{"formula": "HfZrO4", "sg": "P21/c", "case": "+3% biaxial strain in the (001) plane", "xc": "DFT-PBEsol", "mean biaxial stress (tension positive) [GPa]": 9.287}
{"formula": "orthorhombic copper(II) selenide", "case": "-1.6% biaxial strain in the (001) plane", "xc": "DFT-PBEsol", "remark": "doubtful", "mean biaxial stress (tension positive) [GPa]": -3.574}
{"formula": "Na₂Hf₃Cl₈", "sg": "R3m", "case": "+4.5% biaxial strain in the (11-20) plane, other dimensions held", "xc": "DFT-r2SCAN", "mean biaxial stress (tension positive) [GPa]": 2.974}
{"formula": "Ti₂TaNbRu₄", "sg": "P4/mmm", "case": "+1.6% biaxial strain in the (001) plane", "xc": "DFT-PBEsol", "mean biaxial stress (tension positive) [GPa]": 3.982}
{"formula": "Hf₂NiCu", "sg": "Amm2", "case": "+1.6% biaxial strain in the (010) plane, other dimensions held", "xc": "DFT-PBEsol", "remark": "doubtful", "mean biaxial stress (tension positive) [GPa]": 5.416}
{"formula": "Ca2Cu6P5", "sg": "I4/mmm", "case": "+2% biaxial strain in the (001) plane, other dimensions held", "xc": "DFT-PBE", "remark": "doubtful", "mean biaxial stress (tension positive) [GPa]": 3.913}
{"formula": "NaLaSn₂O₆", "sg": "I4̄2m", "case": "+2% biaxial strain in the (110) plane, other dimensions held", "xc": "DFT-PBEsol", "mean biaxial stress (tension positive) [GPa]": 6.676}
{"formula": "thallium monotelluride", "sg": "I4/mcm", "case": "+1% biaxial strain in the (100) plane", "xc": "DFT-PBE", "mean biaxial stress (tension positive) [GPa]": 0.445}
{"formula": "CoNiO₂", "sg": "P2/m", "case": "-1% biaxial strain in the (010) plane", "xc": "DFT-PBE", "mean biaxial stress (tension positive) [GPa]": -2.782}
{"formula": "NaSb₃O₉", "sg": "P6/mmm", "case": "+2% biaxial strain in the (0001) plane", "xc": "DFT-PBE", "mean biaxial stress (tension positive) [GPa]": 6.113}
{"formula": "Si2GeO6", "sg": "C222", "case": "+3% biaxial strain in the (001) plane", "xc": "DFT-PBE", "mean biaxial stress (tension positive) [GPa]": 3.503}
{"formula": "Pt2GeSi", "sg": "Pmma", "case": "-1% biaxial strain in the (001) plane", "xc": "DFT-r2SCAN", "mean biaxial stress (tension positive) [GPa]": -2.565}
{"formula": "rutile germanium dioxide", "sg": "P4₂/mnm", "case": "-2% biaxial strain in the (001) plane", "xc": "DFT-PBEsol", "mean biaxial stress (tension positive) [GPa]": -8.517}
{"formula": "HfZr3O8", "sg": "Amm2", "case": "+3% biaxial strain in the (010) plane, other dimensions held", "xc": "DFT-PBEsol", "mean biaxial stress (tension positive) [GPa]": 9.972}
{"formula": "Ga₆TeS₂Se₃", "sg": "P321", "case": "-2.4% biaxial strain in the (0001) plane", "xc": "PBE+D3(BJ)", "mean biaxial stress (tension positive) [GPa]": -2.960}
{"formula": "CsSnI₂Br", "sg": "P4/mmm", "case": "+2.4% biaxial strain in the (001) plane", "xc": "DFT-PBE", "mean biaxial stress (tension positive) [GPa]": 0.846}
{"formula": "CaCu₅", "sg": "P6/mmm", "case": "+1% biaxial strain in the (11-20) plane", "xc": "DFT-PBEsol", "remark": "doubtful", "mean biaxial stress (tension positive) [GPa]": 1.793}